First-principles data

Formula, Case, Functional, Remark, Result
gas-phase reaction Hf(MeCp)2Me(OMe) → Hf(MeCp)2Me + OMe, -, a collision-limit estimate on ωB97M-V//PBE0-D3(BJ), not checked against measurements, common logarithm of an upper bound on the high-pressure-limit rate constant in s⁻¹ at 200 °C -29.5; common logarithm of an upper bound on the high-pressure-limit rate constant in s⁻¹ at 300 °C -21.0; common logarithm of an upper bound on the high-pressure-limit rate constant in s⁻¹ at 400 °C -15.0
gas-phase reaction InMe2F → InMe2 + F, -, a collision-limit estimate on ωB97M-V//PBE0-D3(BJ), not checked against measurements, common logarithm of an upper bound on the high-pressure-limit rate constant in s⁻¹ at 200 °C -39.2; common logarithm of an upper bound on the high-pressure-limit rate constant in s⁻¹ at 300 °C -29.4; common logarithm of an upper bound on the high-pressure-limit rate constant in s⁻¹ at 400 °C -22.5
the gas-phase reaction GaEt3(PH3) → GaEt3 + PH3, -, a collision-limit estimate on CCSD(T)//PBE0-D3(BJ), not checked against measurements; at the collision or kT/h limit, common logarithm of an upper bound on the high-pressure-limit rate constant in s⁻¹ at 200 °C 13.0
gas-phase reaction GeMe3(acac) → GeMe2(acac) + Me, acac: acetylacetonato, a collision-limit estimate on r²SCAN-D4//PBE0-D3(BJ), not checked against measurements, common logarithm of an upper bound on the high-pressure-limit rate constant in s⁻¹ at 200 °C -5.8; common logarithm of an upper bound on the high-pressure-limit rate constant in s⁻¹ at 300 °C -1.7; common logarithm of an upper bound on the high-pressure-limit rate constant in s⁻¹ at 400 °C 1.2
the gas-phase reaction SbMe2(NEt2) → SbMe2 + NEt2, -, a collision-limit estimate on ωB97M-V//PBE0-D3(BJ), not checked against measurements, common logarithm of an upper bound on the high-pressure-limit rate constant in s⁻¹ at 200 °C -4.1; common logarithm of an upper bound on the high-pressure-limit rate constant in s⁻¹ at 300 °C 0.0; common logarithm of an upper bound on the high-pressure-limit rate constant in s⁻¹ at 400 °C 2.8
the gas-phase reaction Hf(NMe2)3(OMe) → Hf(NMe2)2(OMe) + NMe2, -, a collision-limit estimate on CCSD(T)//PBE0-D3(BJ), not checked against measurements, common logarithm of an upper bound on the high-pressure-limit rate constant in s⁻¹ at 200 °C -23.1; common logarithm of an upper bound on the high-pressure-limit rate constant in s⁻¹ at 300 °C -15.5; common logarithm of an upper bound on the high-pressure-limit rate constant in s⁻¹ at 400 °C -10.2
the gas-phase reaction Ru(CO)4(OH2) → Ru(CO)4 + H2O, -, a collision-limit estimate on r²SCAN-D4//PBE0-D3(BJ), not checked against measurements, common logarithm of an upper bound on the high-pressure-limit rate constant in s⁻¹ at 200 °C 12.3; common logarithm of an upper bound on the high-pressure-limit rate constant in s⁻¹ at 300 °C 13.1
the gas-phase reaction V(NHtBu)4 → V(NHtBu)3 + NHtBu, -, a collision-limit estimate on ωB97M(2)//PBE0-D3(BJ), not checked against measurements, common logarithm of an upper bound on the high-pressure-limit rate constant in s⁻¹ at 200 °C -15.0; common logarithm of an upper bound on the high-pressure-limit rate constant in s⁻¹ at 300 °C -8.7; common logarithm of an upper bound on the high-pressure-limit rate constant in s⁻¹ at 400 °C -4.2
gas-phase reaction [BeEt2]2 → 2 BeEt2, -, a collision-limit estimate on ωB97M(2)//PBE0-D3(BJ), not checked against measurements, common logarithm of an upper bound on the high-pressure-limit rate constant in s⁻¹ at 200 °C 9.8; common logarithm of an upper bound on the high-pressure-limit rate constant in s⁻¹ at 300 °C 11.6; common logarithm of an upper bound on the high-pressure-limit rate constant in s⁻¹ at 400 °C 12.8
gas-phase reaction Al(allyl)Me2 → AlMe2 + allyl, -, a collision-limit estimate on r²SCAN-D4//PBE0-D3(BJ), not checked against measurements, common logarithm of an upper bound on the high-pressure-limit rate constant in s⁻¹ at 200 °C -10.4; common logarithm of an upper bound on the high-pressure-limit rate constant in s⁻¹ at 300 °C -5.3; common logarithm of an upper bound on the high-pressure-limit rate constant in s⁻¹ at 400 °C -1.8
gas-phase reaction In(NMe2)2(OiPr) → In(NMe2)2 + OiPr, -, a collision-limit estimate on CCSD(T)//PBE0-D3(BJ), not checked against measurements; the program warned about an electronic state, common logarithm of an upper bound on the high-pressure-limit rate constant in s⁻¹ at 200 °C -15.1; common logarithm of an upper bound on the high-pressure-limit rate constant in s⁻¹ at 300 °C -8.9; common logarithm of an upper bound on the high-pressure-limit rate constant in s⁻¹ at 400 °C -4.6
the gas-phase reaction MoO2Et2 → MoO2Et + Et, -, a collision-limit estimate on ωB97M(2)//PBE0-D3(BJ), not checked against measurements, common logarithm of an upper bound on the high-pressure-limit rate constant in s⁻¹ at 200 °C -10.0; common logarithm of an upper bound on the high-pressure-limit rate constant in s⁻¹ at 300 °C -4.9; common logarithm of an upper bound on the high-pressure-limit rate constant in s⁻¹ at 400 °C -1.3